Calculated properties

crystal  case  functional  remark  result
Si(111), with one H on each top Si atom  etch step (*Si)SiH2Cl + HCl(g) → *SiH + SiH2Cl2(g) (HCl breaking the last Si-Si back bond), 1.15 nm² cell  HSE06-D3(BJ)//r2SCAN+rVV10 with a CCSD(T) cluster correction  not checked against measurements  adsorption energy before reaction (negative if bound) -0.20 eV; reaction energy (from the separated reactants to the separated products) -0.54 eV; reaction energy (from the separated reactants to the adsorbed products, before desorption) -0.82 eV; desorption energy of the gaseous product 0.28 eV
α-cristobalite SiO2(101) surface with 4.9 single silanol groups/nm²  reaction O-InMe2* + NH2 → O-InMe(CH2)* + NH3 (hydrogen abstraction by a radical; following O-H* + InMe3 → O-InMe2* + CH4; the grafted In is bonded to one O and one OH of the surface), simulation cell of area 1.63 nm²  RPBE//r2SCAN+rVV10  not checked against measurements; no other adsorption site was searched  adsorption energy before reaction (negative if bound) 0.14 eV
beta-Si3N4 (0001) surface bearing 6.0 NH2 and 6.0 NH per nm²  etch step (*N)2(*NH)SiF + H2(g) → (*N)2SiHF···*NH2 (H2 adding across the Si-N back bond (to *NH)), cell area 1.50 nm²  ωB97M-V//r2SCAN+rVV10  not checked against measurements  adsorption energy before reaction (negative if bound) -0.04 eV; reaction energy (from the separated reactants to the product) 1.79 eV
F-terminated Ge(111)  reaction H2(g) + F* → H* + HF(g) (exchange with a surface group; the two bonds swap partners) at a surface Ge atom, surface supercell of 1.25 nm²  r2SCAN+rVV10  not checked against measurements  adsorption energy before reaction (negative if bound) -0.03 eV; reaction energy (from the separated reactants to the separated products) 0.14 eV
strained Si0.75Ge0.25(001)-(2×1):Cl, lattice-matched in plane to Si (strain −1.0%)  reaction SiCl2(g) + Cl* → SiCl3* (insertion in a surface bond) at a surface Si atom, surface supercell of 2.36 nm²  RPBE//r2SCAN+rVV10  not checked against measurements; one random arrangement of the alloy  adsorption energy before reaction (negative if bound) 0.16 eV; reaction energy (from the separated reactants to the product) -0.45 eV
2×1-reconstructed Si(001) with all other surface sites terminated by H  reaction SnCl2(g) → SnCl2* (addition to dangling bonds; the Sn atom bridges the two sites) at the two atoms of one dimer (bare Ge and bare Ge), simulation cell of area 2.36 nm²  rev-vdW-DF2//r2SCAN+rVV10  not checked against measurements; one of the step's bonds has already formed  adsorption energy before reaction (negative if bound) -1.15 eV
4H-SiC(0001) with single-bilayer steps and hydrogen passivation everywhere but the reaction site  reaction SiH2Cl2(g) → SiHCl2* + H* (dissociative adsorption) at two neighbouring atoms of a step's edge (bare C and bare C), surface supercell of 2.62 nm²  ωB97M-V//r2SCAN+rVV10  not checked against measurements  adsorption energy before reaction (negative if bound) -0.37 eV; reaction energy (from the separated reactants to the product) -4.15 eV
hydroxylated monoclinic ZrO2(-111), with 2.3 terminal OH, 2.3 bridging OH and 2.3 H2O per nm²  reaction O-H* + Hf(NEtMe)4 → O-Hf(NEtMe)3* + HNEtMe (first ligand exchange), surface supercell of 1.33 nm²  HSE06-D3(BJ)//r2SCAN+rVV10  not checked against measurements; other bonds change too  adsorption energy before reaction (negative if bound) -1.65 eV
hydroxylated monoclinic HfO2(-111), with 2.3 terminal OH and 2.3 bridging OH per nm²  reaction O-H* + Ru(EtCp)2 → O-Ru(EtCp)* + EtCpH (first ligand exchange), 1.31 nm² cell  r2SCAN+rVV10  not checked against measurements; the reference surface relaxed to a lower form  adsorption energy before reaction (negative if bound) -1.08 eV; reaction energy (from the separated reactants to the separated products) 1.91 eV; reaction energy (from the separated reactants to the separated products, at the best site found) 0.59 eV; reaction energy (from the separated reactants to the adsorbed products, before desorption) 0.51 eV; desorption energy of the gaseous product 1.41 eV
bare GaN(000-1)-2×2 surface with Ga adatoms  reaction GaCl3(g) → GaCl2* + Cl* (dissociative adsorption; GaCl2 goes to the N rest atom and Cl to the Ga adatom) at an adatom and the nearest rest atom (bare Ga and bare N), surface supercell of 1.05 nm²  HSE06-D3(BJ)//r2SCAN+rVV10  not checked against measurements  adsorption energy before reaction (negative if bound) -4.83 eV; reaction energy (from the separated reactants to the product) -5.08 eV
β-ZrF4(100) slab  ligand transfer F* + SiHCl(CH3)2 → Cl* + SiHF(CH3)2, which hands Cl to a top Zr atom (originally bonded to 6 F), cell area 1.54 nm²  ωB97M-V//r2SCAN+rVV10  not checked against measurements  adsorption energy before reaction (negative if bound) -0.97 eV; reaction energy (from the separated reactants to the separated products) -0.11 eV; reaction energy (from the separated reactants to the adsorbed products, before desorption) -0.98 eV; desorption energy of the gaseous product 0.88 eV
bare amorphous Al2O3  ligand transfer O* + Hhfac → O-H* + hfac*, which hands hfac to a top Al atom (originally bonded to 3 O), 1.11 nm² cell  rev-vdW-DF2//r2SCAN+rVV10  not checked against measurements; one patch of a glass that a learned potential made  adsorption energy before reaction (negative if bound) -1.22 eV; reaction energy (from the separated reactants to the product) -2.52 eV; reaction energy (from the separated reactants to the product, in the surface's lowest form found) -2.87 eV